Simulation summary

According to r2SCAN, rhombohedral Pd3S2 [#155] has an atomic volume of 17.2 Å³/atom. According to r2SCAN, the (101) surface plane of orthorhombic LaNa6Sb3 [#71] has a surface energy per unit area of 0.33 J/m². According to r²SCAN linear response, cubic Fe7Sn [#229] (transition: Curie) has a mean-field TC from linear-response exchange parameters of 2250 K, a Weiss temperature from linear-response exchange parameters of 2245 K and a magnon bandwidth from linear-response theory of 898 meV. At the r²SCAN+U level, triclinic Mo2O11V2 [#1] shows a bulk modulus K of 94 GPa. According to r²SCAN+U, orthorhombic CuO6Pt2Sr [#65] has a max. atomic moment of 0.59 μ_B, a saturation magnetisation μ_0M_s of 0.00 T and a FM stabilisation energy against the most favourable competing order of -5 meV per magnetic atom. According to r²SCAN, at 300 K with vibrations, Ni3Si [Pm-3m] has a vibrationally corrected r²SCAN volume at 300 K of 10.52 Å³/atom. At the r²SCAN, at 300 K with vibrations level, Cu13Cd2Sn3 [I-4m2] shows a vibrationally corrected r²SCAN volume at 300 K of 14.48 Å³/atom. According to DD-r²SCANH with spin-orbit coupling, trigonal Fe4SiTe2Ti3 [#156] has a bandgap difference (lowest direct − fundamental, DD-r2SCANH) of 0.07 eV.